compound & symmetry & system & measured & method & calculated band gap Eg [eV] \\
\hline
BaNi2P2O8 & R-3, No. 148 & biaxial ε∥ = +1.5%, (10-10) plane & - & PBEsol & 1.51 \\
AlB3N4 & Imm2, No. 44 & at p = 2 GPa & - & PBE0@PBE & 4.33 \\
Mo4Se7Te & Cm, No. 8 & - & - & HSE06@PBE & 1.22 \\
MgCoGeO4 & Imma, No. 74 & biaxial ε∥ = -0.5%, (010) plane & - & LDA & 0.16 \\
HYO2 & Pmn21 & - & - & PBE & 4.83 \\
3C-SiC & F-43m & - & band gap 2.3 eV (3C, indirect) & LDA & 1.34 \\
zinc aluminate spinel & - & - & - & revPBE+D3(BJ) & 4.22 \\
AlN (aluminium nitride) & - & uniaxially strained by -1% along [11-20] & unstrained AlN (adamantine, P63mc): band gap 6.2 eV (300 K) & HSE06@PBE & 5.47 \\